Formula	Case	Functional	Remark	Result
Hf(OEt)4 adsorbed on Si(100)-(2×1), with one Cl on each dimer atom	not dissociated, surface concentration 0.42E14 cm-2	RPBE-D3//r2SCAN+rVV10	not checked against measurements; counts from the monomer, though the vapour can be largely dimers; at best metastable, as a reacted form is lower in r2SCAN+rVV10	E_ads (negative for stable adsorption) -0.58 eV
acetic acid adsorbed on α-cristobalite SiO2(101) with 4.9 F per nm²	not dissociated, surface concentration 0.61E14 cm-2	rev-vdW-DF2//r2SCAN+rVV10	not checked against measurements	E_ads (negative for stable adsorption) -0.44 eV
iPrOH adsorbed on Ru(0001), with a quarter layer of O in hcp hollows (2×2)	coverage 0.99 per nm², intact	vdW-DF2	not checked against measurements	E_ads (negative for stable adsorption) -0.95 eV
MoO2Br2 adsorbed on Mo(110) with an B precoverage of 23.2 nm⁻²	surface cell area 1.12 nm²	RPBE//rev-vdW-DF2	the same calculation in rev-vdW-DF2 missed its lab check on clean surfaces	adsorption energy (negative values indicate binding) 0.30 eV
RuO4 adsorbed on the β-Si3N4(0001) surface bearing 6.0 F and 6.0 NH groups per nm²	not dissociated, surface concentration 0.67E14 cm-2	HSE06-D3//r2SCAN+rVV10	not checked against measurements; the gap nearly closes, so it's sensitive to the cell and method	E_ads (negative for stable adsorption) -0.47 eV
Pt(MeCp)Me3 adsorbed on fluorinated monoclinic HfO2(001), with 7.6 bridging F per nm²	not dissociated, surface concentration 0.95E14 cm-2	ωB97M-V//r2SCAN+rVV10	not checked against measurements; one of several forms of this termination; the surface is metastable, as it has a lower form	E_ads (negative for stable adsorption) -0.98 eV
GeH2 adsorbate on a hydroxylated α-Al2O3(0001) surface with a bridging OH coverage of 15.3 per nm²	not dissociated, surface concentration 0.73E14 cm-2	RPBE-D3//r2SCAN+rVV10	not checked against measurements	E_ads (negative for stable adsorption) -1.44 eV
W(NtBu)2(NMe2)2 adsorbed on bare anatase TiO2(101)	not dissociated, surface concentration 0.52E14 cm-2	HSE06-D3//r2SCAN+rVV10	not checked against measurements	E_ads (negative for stable adsorption) -2.37 eV